## Zr5S8 (R-3m, rhombohedral)
DFT-r2SCAN results
r.m.s. velocity on the Fermi surface: 5.87 10⁵ m/s
ω_p,a: 3.75 eV
plasma frequency ω_p along b: 3.75 eV
c-axis plasma energy ħω_p: 3.47 eV

## Pb3As2 (R-3m)
DFT-r2SCAN results
r.m.s. velocity on the Fermi surface: 6.62 10⁵ m/s
ω_p,a: 2.47 eV
plasma frequency ω_p along b: 2.47 eV
c-axis plasma energy ħω_p: 2.51 eV

## CaHf3N4 (Pm-3m)
DFT-r2SCAN results
r.m.s. velocity on the Fermi surface: 10.36 10⁵ m/s
ω_p,a: 6.56 eV
plasma frequency ω_p along b: 6.56 eV
c-axis plasma energy ħω_p: 6.56 eV

## Li2Si (R-3m, rhombohedral)
DFT-r2SCAN results
r.m.s. velocity on the Fermi surface: 8.06 10⁵ m/s

## Rh2S (Fm-3m, cubic)
DFT-r2SCAN results
r.m.s. velocity on the Fermi surface: 2.52 10⁵ m/s
ω_p,a: 3.25 eV
plasma frequency ω_p along b: 3.25 eV
c-axis plasma energy ħω_p: 3.25 eV

## Au2SnSb (P6_3/mmc, hexagonal)
DFT-r2SCAN results
r.m.s. velocity on the Fermi surface: 9.59 10⁵ m/s
ω_p,a: 6.57 eV
plasma frequency ω_p along b: 6.57 eV
c-axis plasma energy ħω_p: 6.23 eV

## YTe (Cmcm, orthorhombic)
DFT-r2SCAN results
r.m.s. velocity on the Fermi surface: 4.89 10⁵ m/s
ω_p,a: 3.06 eV
plasma frequency ω_p along b: 0.50 eV
c-axis plasma energy ħω_p: 3.27 eV

## NiAl4 (Imma)
DFT-r2SCAN results
r.m.s. velocity on the Fermi surface: 5.67 10⁵ m/s
ω_p,a: 4.73 eV
plasma frequency ω_p along b: 3.41 eV
c-axis plasma energy ħω_p: 2.87 eV

## PtZn4 (P2_13, cubic)
DFT-r2SCAN results
r.m.s. velocity on the Fermi surface: 7.72 10⁵ m/s
ω_p,a: 4.81 eV
plasma frequency ω_p along b: 4.81 eV
c-axis plasma energy ħω_p: 4.81 eV

## Na3SrTa4O12 (Im-3, cubic)
DFT-r2SCAN results
r.m.s. velocity on the Fermi surface: 5.10 10⁵ m/s
ω_p,a: 2.92 eV
plasma frequency ω_p along b: 2.92 eV
c-axis plasma energy ħω_p: 2.92 eV

## Cu4Zn3Ga (Im-3m)
DFT-r2SCAN results
r.m.s. velocity on the Fermi surface: 12.93 10⁵ m/s
ω_p,a: 8.49 eV
plasma frequency ω_p along b: 8.49 eV
c-axis plasma energy ħω_p: 8.49 eV

## filled skutterudite YFe4P12
DFT-r2SCAN results
r.m.s. velocity on the Fermi surface: 1.73 10⁵ m/s